## Al₂O₈PbSi₂ (space group P3̄)
DFT-PBEsol results
remark: doubtful
hole effective mass (harmonic mean over directions): 2.393 m_e

## AuI₇PbSn (space group P1)
DFT-PBEsol results
remark: doubtful
hole effective mass (harmonic mean over directions): 0.720 m_e

## MgInAlO4 (space group R3m)
r²SCAN+rVV10 results
hole effective mass (harmonic mean over directions): 2.516 m_e

## Sr2ZnSbBi (space group Cmc21)
DFT-r2SCAN results
hole effective mass (harmonic mean over directions): 0.166 m_e

## Al₂CNOSc (space group R3̄m)
DFT-PBEsol results
remark: doubtful: the gap is so narrow that the bands may be inverted
hole effective mass (harmonic mean over directions): 0.423 m_e

## BaPtS₆ (space group P1̄)
MS0 results
remark: doubtful
hole effective mass (harmonic mean over directions): 1.284 m_e

## ordered Ga₀.₂Al₀.₈As₀.₈Sb₀.₂ (space group I4̄m2)
DFT-PBEsol results
hole effective mass (harmonic mean over directions): 0.190 m_e
Hill shear modulus: 37.02 GPa
Young's modulus (Voigt–Reuss–Hill average): 93.81 GPa
elastic constant C11: 124.2 GPa
elastic constant C12: 27.28 GPa

## Ag₂F₆Te (space group P3̄1m)
DFT-PBEsol results
remark: doubtful: it relaxed to a cell whose proportions differ from the given one's by over 8%
hole effective mass (harmonic mean over directions): 0.997 m_e
elastic constant C11: 53.18 GPa
elastic constant C12: 46.70 GPa
elastic constant C13: 59.23 GPa
elastic constant C33: 82.19 GPa

## AgCaCl₆NaPb (space group R3)
vdW-DF3-opt1 results
remark: doubtful
hole effective mass (harmonic mean over directions): 6.074 m_e

## LiCu2VSe2S2 (space group P2)
DFT-r2SCAN results
remark: doubtful
hole effective mass (harmonic mean over directions): 0.784 m_e

## Na2LiZr3Rh3Sn3 (space group Imm2)
DFT-r2SCAN results
hole effective mass (harmonic mean over directions): 0.574 m_e
largest normal-mode wavenumber at the simulation cell's Brillouin-zone center: 387.5 1/cm
LiZrRhSn–NaZrRhSn mixing energy (F4̄3m endmembers as reference): 4.118 meV atom⁻¹

## Cs₂InTe₂Tl (space group Pm), 1 + 1 superlattice
AK13 results
remark: doubtful
hole effective mass (harmonic mean over directions): 1.580 m_e

## HgBe4Se4Te (space group Imm2)
DFT-PBEsol results
hole effective mass (harmonic mean over directions): 0.351 m_e
Hill shear modulus: 37.83 GPa
Young's modulus (Voigt–Reuss–Hill average): 95.85 GPa
Poisson's ratio (Voigt–Reuss–Hill average): 0.267
speed of sound (longitudinal, polycrystalline): 4.584 km/s

## Cu₂MgS₃SeSi (space group Cm)
PBEsol+U results
remark: doubtful
hole effective mass (harmonic mean over directions): 0.536 m_e

## ordered Ca₀.₂₅Sr₀.₇₅S (space group P4/mmm)
MGGAC results
hole effective mass (harmonic mean over directions): 0.617 m_e

## GeK₂Na₂O₄ (space group C2/m)
DFT-r2SCAN results
remark: doubtful
hole effective mass (harmonic mean over directions): 1.243 m_e

## AgSe₂Y (space group P3m1)
DFT-PBEsol results
hole effective mass (harmonic mean over directions): 0.397 m_e
Hill shear modulus: 15.60 GPa
Young's modulus (Voigt–Reuss–Hill average): 43.21 GPa
elastic constant C11: 96.47 GPa
elastic constant C12: 48.28 GPa

## ordered Zn₂Sn₀.₅Si₀.₅O₄ (space group I4̄)
DFT-r2SCAN results
remark: doubtful
hole effective mass (harmonic mean over directions): 3.010 m_e

## Ca₃S₂Se (space group Immm)
DFT-PBEsol results
hole effective mass (harmonic mean over directions): 0.468 m_e
Hill shear modulus: 39.15 GPa
Young's modulus (Voigt–Reuss–Hill average): 95.88 GPa
Poisson's ratio (Voigt–Reuss–Hill average): 0.225
speed of sound (longitudinal, polycrystalline): 5.946 km/s

## ordered In₀.₈Ga₀.₂N (space group Immm)
r²SCAN+D3(BJ)-ATM results
hole effective mass (harmonic mean over directions): 0.574 m_e

## Al4P2AsSb (space group R3m)
DFT (LDA) results
remark: doubtful: the gap is so narrow that the bands may be inverted
hole effective mass (harmonic mean over directions): 0.270 m_e

## InPSeSn (space group P3m1)
TASK results
hole effective mass (harmonic mean over directions): 0.226 m_e

## Pb₃STe₃Zn (space group Amm2)
DFT (LDA) results
hole effective mass (harmonic mean over directions): 0.223 m_e

## CdO₂Sr (space group Pnma)
DFT (LDA) results
hole effective mass (harmonic mean over directions): 1.420 m_e

## Ag₂BeSiTe₄ (space group I4̄2m)
DFT-r2SCAN results
hole effective mass (harmonic mean over directions): 0.214 m_e

## AgO₂Sc (space group P6₃/mmc), +1% biaxial strain in the (0001) plane
DFT-PBEsol results
hole effective mass (harmonic mean over directions): 1.685 m_e
energy relative to the unstrained structure: 1.714 meV atom⁻¹
mean biaxial stress (tension positive): 2.265 GPa

## BaMgTe₂ (space group R3̄m)
DFT (LDA) results
hole effective mass (harmonic mean over directions): 0.268 m_e
Hill shear modulus: 20.85 GPa
Young's modulus (Voigt–Reuss–Hill average): 53.92 GPa
elastic constant C11: 65.50 GPa
elastic constant C12: 30.12 GPa

## B₂GaN₂P (space group I4̄m2)
DFT-PBEsol results
hole effective mass (harmonic mean over directions): 0.331 m_e
Hill shear modulus: 163.8 GPa
Young's modulus (Voigt–Reuss–Hill average): 391.4 GPa
elastic constant C11: 447.6 GPa
elastic constant C12: 38.34 GPa

## ordered In₀.₂₅Al₀.₇₅Te (space group P6₃mc)
rVV10 results
hole effective mass (harmonic mean over directions): 0.232 m_e
Hill shear modulus: 14.29 GPa
Young's modulus (Voigt–Reuss–Hill average): 36.12 GPa
elastic constant C11: 62.62 GPa
elastic constant C12: 19.09 GPa

## ordered HfSe₂I₁.₅Br₀.₅ (space group P1)
HSE06+D3(BJ) results
hole effective mass (harmonic mean over directions): 1.243 m_e
HfSe₂I₂–HfSe₂Br₂ mixing energy (C2/m endmembers as reference): 6.632 meV atom⁻¹

## ScInN2 (space group Pmmm)
DFT-r2SCAN results
remark: doubtful: two programs disagree under PBEsol
hole effective mass (harmonic mean over directions): 0.473 m_e

## ordered RbLiMg₀.₅Zn₀.₅Se₂ (space group C222)
DFT-r2SCAN results
remark: doubtful
hole effective mass (harmonic mean over directions): 1.125 m_e